DFT results

Task: estimate the LAK on r²SCAN geometries result for β-Ga₂O₃ (space group C2/m) doped with 3.2×10²¹ cm⁻³ P (8.33% substitution on the Ga sublattice) (periodic supercell, dopant charge state q = 0, site next to 4 O, undoped r2SCAN cell parameters, site point group m, SOC not included) (remark: not checked against measurements; another form is close in energy, and other methods may prefer it).
Answer: calculated first moment of the lowest in-gap impurity band above the VBM 0.07 eV, calculated minimum energy of the lowest impurity band in the band gap, measured from the valence band maximum 0.01 eV, calculated top of the lowest impurity band in the gap above the valence band edge 0.11 eV, percent occupancy of the lowest impurity band in the forbidden gap 100 %, P-projected weight of the lowest gap impurity band 1 % and share of the lowest impurity band in the gap residing on P's neighboring atoms 56 %

Task: estimate the LAK on r²SCAN geometries result for 4H-SiC (space group P6₃mc) in which S replaces 2.78% of the Si atoms (1.3×10²¹ cm⁻³) (periodic array of neutral dopants, hexagonal site beside 4 C, at the undoped r2SCAN lattice, site symmetry m, no SOC) (remark: not checked against measurements; another form is close in energy, and other methods may prefer it).
Answer: calculated first moment of the lowest in-gap impurity band above the VBM 1.28 eV, calculated minimum energy of the lowest impurity band in the band gap, measured from the valence band maximum 1.03 eV, calculated top of the lowest impurity band in the gap above the valence band edge 1.45 eV, percent occupancy of the lowest impurity band in the forbidden gap 100 %, S-projected weight of the lowest gap impurity band 24 % and share of the lowest impurity band in the gap residing on S's neighboring atoms 41 %

Task: estimate the TASK on r²SCAN geometries result for substitutionally Sb-doped MgZnO₂ (Pmc21, 6.25% of Mg sites, 1.3×10²¹ cm⁻³) (ordered alloy, periodic neutral dopants, undoped r2SCAN lattice, site symmetry m, no SOC) (remark: not checked against measurements; another form is close in energy, and other methods may prefer it).
Answer: calculated first moment of the lowest in-gap impurity band above the VBM 0.11 eV, calculated minimum energy of the lowest impurity band in the band gap, measured from the valence band maximum 0.07 eV, calculated top of the lowest impurity band in the gap above the valence band edge 0.15 eV, percent occupancy of the lowest impurity band in the forbidden gap 100 %, Sb-projected weight of the lowest gap impurity band 0.0 % and share of the lowest impurity band in the gap residing on Sb's neighboring atoms 20 %